Simulation summary

Task: estimate the r²SCAN result for a tantalum dopant on a hafnium site in hafnia (space group Pca2$_{1}$) (spin magnetic moments of 0 and 1 μB in charge states -3 and -4, respectively) (remark: from an extrapolated curve; such barriers missed their lab check, and real ones can be far lower).
Answer: Marcus-theory energy barrier to electron capture, initial charge -3 0.15 eV